O vacancy with 2 of its neighboring O swapped for 2 N, near the a-Al2O3/a-InGaZn4O7 interface, d_int = 0.2 Å (in a-Al2O3, from interface #1)
functional: HSE06
remark: one site in one model
total spin magnetisation in charge state +1: 1 μB
Hirshfeld spin on the main spin-bearing atom, N, q = +1: 0.74 μB

OH-functionalized amorphous SiO2 at 4.1 OH/nm², etch step (*O)3SiF + CH3F(g) → (*O)2SiF2 + *OCH3 (CH3F breaking the Si-O back bond), central Si with r(Si–F) = 1.58 Å and r(Si–O) = 1.60, 1.61, 1.63 Å before reaction, scissile bond 1.63 Å, A_cell = 1.45 nm²
functional: transition-state theory on RPBE//r²SCAN+rVV10
remark: r2SCAN+rVV10 missed its lab check on barriers; one patch of a glass that a learned potential made; one site of one small amorphous model; the reference surface relaxed to a lower form; the surface is metastable, as it has a lower form
log base 10 of the number of barrier crossings per second per open site from the gas at 25 °C and 1 Torr: -45.0
log base 10 of the number of barrier crossings per second per open site from the gas at 250 °C and 1 Torr: -24.7
log base 10 of the number of barrier crossings per second per open site from the gas at 600 °C and 1 Torr: -13.7

4H-SiC in #186, (O_C–Ge_Si) defect complex, 4H polytype, charge 0, on the Si site with 4 C at 1.89 to 1.90 Å and the C site with 4 Si at 1.89 Å, atom: O with 2 Si at 1.68 Å, part of the defect
functional: PBEsol ΔSCF on r²SCAN geometries
remark: such values missed their lab check
O 1s core-level binding energy shift relative to substitutional O on the C site in charge state +2: -2.57 eV

rutile (TiO2), Ru_Ti defect
functional: r²SCAN with HSE06 band edges
remark: less sure for a partly filled d or f shell; the host's gap is unsure
(4+/3+) level relative to the valence band maximum: 0.43 eV
(4+/3+) level's depth below the conduction band minimum: 2.95 eV
(+/0) level relative to the valence band maximum: 1.74 eV
donor ionization energy (+/0): 1.63 eV
acceptor ionization energy (0/−): 2.15 eV
(0/−) level's depth below the conduction band minimum: 1.23 eV

gas-phase reaction SiCl3I → SiCl3 + I
functional: a collision-limit estimate on PBE0-D3(BJ) with Lindemann falloff
remark: not checked against measurements
log10 of an upper bound on the rate constant in s⁻¹ at 300 °C, in 100 Pa of N2: -11.2

(10-10) surface of AlN with one NH2 group bonded to each outermost aluminum and one hydrogen atom to each outermost nitrogen, band of the N-H stretch of hydrogen-bonded NH bonded to three Al (one mode per cell) at the reacting site after the step N-H* + HfCl4 → N-HfCl3* + HCl, lateral cell size 0.9 nm²
functional: r²SCAN+rVV10
remark: noisy force constants; the product may have lower forms
longitudinal Cartesian force constant between the bonded atoms: 32.9 eV/Å²

InGaZnO4 (IGZO) in P2/m, technetium-for-gallium substitution, Ga and Zn ordered in rows, charge +2, spin 1, about Cs symmetry, nucleus: O with 1 Tc at 1.83 Å, 1 Ga at 2.01 Å and 1 Zn at 2.11 Å, 1.83 Å from the atom with the most spin, mean of 2 alike
functional: HSE06
oxygen-17 hyperfine interaction tensor eigenvalue closest to zero: 4.75 MHz
¹⁷O principal hyperfine coupling constant (middle by magnitude): 7.01 MHz
largest-magnitude principal value of the ¹⁷O hyperfine tensor: -24.2 MHz
core spin-polarisation contribution to A_iso(¹⁷O): 5.99 MHz

an extra Al atom in amorphous ZrSiO4, charge +3, mean over cells' lowest sites
functional: r2SCAN
remark: this method missed its lab check; a learned potential made the glass
d_NN of Al: 1.72 Å